Simulation summary

crystal  symmetry  functional  remark  electron effective mass m* [mₑ]
Ba2TlVO6  Fm-3m  DFT-PBEsol  -  0.33
ScZn₃AlO₆  No. 160  DFT-PBEsol  -  0.32
Ca₂AuP  No. 225  SOGGA11  doubtful  0.23
Al₄Si₃GeP₄  No. 8  DFT-PBEsol  -  0.30
B₇PSb₆  No. 119  DFT-HSE06  -  0.38
SnGeSi₈  No. 160  DFT-HSE06  -  0.27
Fr₂Li₃I₄Br  No. 12  DFT-r2SCAN  -  0.32
Na₃Sr₃P₂Sb  No. 189  mBEEF  -  0.30
NaAgTl2S2Se2  C2  TASK  -  0.18
Hf₂Pt₂GaSb  No. 122  mTASK  -  0.79
lutetium niobate (LuNbO₄)  No. 125  r2SCAN+D3(BJ)  -  3.23
CaAgSCl  R3m  r2SCAN+rVV10  -  0.36
La₂CF₂  No. 164  DFT-HSE06  -  0.62
HfZr₃N₄Se₂  No. 8  DFT-PBEsol  -  0.41
MgCdF₄  No. 109  DFT-PBEsol  -  0.49
LiZnH3  R-3c  DFT-r2SCAN  -  0.45
Na₂Ta₂SeS₃  No. 156  DFT-PBEsol  -  0.48
defect chalcopyrite cadmium thioaluminate  -  DFT-PBEsol  doubtful  0.26
Tl₂PdF₃Br  No. 38  DFT-r2SCAN  -  0.93
In₂SSe₂  No. 109  r2SCAN+D4  -  0.24
yttrium orthoaluminate (YAlO₃)  No. 185  DFT-r2SCAN  -  0.42
HgGaAlTeSe₃  No. 1  DFT-r2SCAN  -  0.17
LaSb₂O₄Cl  No. 123  DFT-PBEsol  -  0.27
LuInN2  I41/amd  MVS  -  0.18